Within r2SCAN on geometries relaxed in each spin, gaseous Co(C15H27Si)(C6H10) (C15H27Si has SMILES Cc1c(C)c([Si](C)(C)C(C)(C)C)[c-](C)c1C, C6H10 has SMILES C=C(C)C(=C)C) (from the crystal with space group P-1, 2 formula units per primitive cell, hypothetical packing copied from the Rh analogue) is found to have an energy of the S = 1 state relative to the S = 0 state of 100 kJ/mol.